Task: estimate the PBEsol result for a zirconium-for-lanthanum substitution in rhombohedral LiLa₂FeO₆ (#148) (1 out of 8) (remark: not the ground state).
Answer: calculated widest band gap in the vicinity of the Fermi level 0.841 eV and calculated occupied-unoccupied gap 0.000 eV

Q: What does LDA give for monoclinic Sc₄InS₂ (#11)?
A: The average DOS within approximately ±0.4 eV of the Fermi level is 0.671 states/eV per atom.

Q: What does r2SCAN give for Cu2Al2TeSeS2 (P1)?
A: The calculated band gap is 1.67 eV.

Task: estimate the r2SCAN result for a lithium-for-silver substitution in tetragonal AgGa₂Se₄ (#111) (1 out of 4).
Answer: ΔE_sub -1.80 eV

Task: estimate the r2SCAN result for the (10-11) surface of PbMn2Cl6 (P-31m) (12.4 Å film).
Answer: max. atomic spin moment m_s 4.542 μ_B

Q: What does r2SCAN+D3(BJ) give for a sheet of InGaSTe (P-3m1) (2 layers)?
A: The calculated band gap is 0.46 eV.

Q: What does HSE06 give for a palladium-for-germanium substitution in alpha-PbO2-type germania (#60) (1 out of 8)?
A: The unit-cell parameter a is 4.315 Å, the b is 5.340 Å, the c is 4.809 Å, the avg. dopant–NN distance (6 neighbors) is 1.958 Å and the atomic volume change ΔΩ/Ω_0 is 1.638 %.

Task: estimate the r2SCAN result for an arsenic-for-silicon substitution (site 1 of 2) in tetragonal Hf₅Si₄ (#92) (1 out of 16).
Answer: ΔE_sub -0.37 eV